With r2SCAN+rVV10, we obtain for triclinic C15H12N6O3Zn [P-1] a monolayer thickness excluding van der Waals radii of 6.31 Å, a basal spacing of the crystal of 5.61 Å and a shortest interlayer contact distance d_min of 1.73 Å. Calculations on N on Se's site in Ag2SnTe2Se [Cmc21] with r2SCAN+rVV10 with HSE06 band edges yield an E(0/-) - E_VBM of 0.08 eV and an E_CBM - E(0/-) of 0.45 eV. With PBE0, we obtain for a magnesium substitutional on silicon neighboring a magnesium substitutional on silicon (Mg(Si)–Mg(Si)) in alpha-quartz SiO2 [P3_221] (remark: Mg_Si–Mg_Si(-3) may not be converged; Mg_Si–Mg_Si can rearrange into a lower defect) an E_bind for Mg(Si)′′ + Mg(Si)′ → (Mg(Si)-Mg(Si))′′′ (isolated defects minus complex) of -0.57 eV. Calculations on a magnesium substitutional on aluminum (Mg(Al)) in α-Al2O3 with r2SCAN with HSE06 band edges (remark: further charges may be stable) yield a full width at half maximum of the emission band at 300 K for electron capture at charge 0 of 0.81 eV. With r2SCAN with HSE06 band edges, we obtain for Hg vacancy in stannite Cu2HgGeS4 [I-42m] (in the growth that favours it most) (remark: further charges may be stable) an E_form at the VBM (q = 0) of 2.02 eV, an E_form at the VBM (q = -1) of 2.06 eV and an E_form at the VBM (q = -2) of 2.21 eV. Calculations on a zirconium interstitial (Zr(i)) in monoclinic ZrO2 with r2SCAN with HSE06 band edges (remark: further charges may be stable) yield a no. of unpaired electrons for defect charge +4 of 0.00, a no. of unpaired electrons for defect charge +3 of 1, a no. of unpaired electrons for defect charge +2 of 0.00, a no. of unpaired electrons for defect charge +1 of 1 and a no. of unpaired electrons for defect charge 0 of 0.00. With r2SCAN, we obtain for the (11-20) surface of Ba2Mg12Sn7 [P-3] (ending in Mg over Sn, from the bulk band edges) an ionization potential (IP) of 3.55 eV. With r2SCAN+rVV10 with HSE06 band edges, we obtain for a zinc antisite on the cadmium site (Zn(Cd)) in tetragonal ZnCdSe2 [I-42d] (growth conditions most conducive to defect formation) an E_form at the VBM (q = 0) of 0.07 eV. With r2SCAN+rVV10, we obtain for the orthorhombic In4Se3 (010) surface [Pnnm] (InSe-terminated, with In and Se beneath, from the bulk band edges) an E_vac − E_CBM of 4.37 eV. Calculations on the orthorhombic AlGd (100) surface [Pbcm] (Gd-terminated, with Al beneath) with r2SCAN yield a Gd surface-atom displacement along the outward normal, referenced to the slab center of -0.13 Å. With r2SCAN+U, we obtain for the triclinic V3Sc2O8 (01-1) surface [P-1] (O-terminated, with O and ScV beneath) an O surface-atom displacement along the outward normal, referenced to the slab center of 0.03 Å. Calculations on the rhombohedral VMgLa2O6 (0001) surface [R-3] (terminated by a half-occupied layer of Mg, with LaO3 beneath) with r2SCAN+U yield a Mg surface-atom displacement along the outward normal, referenced to the slab center of -0.28 Å.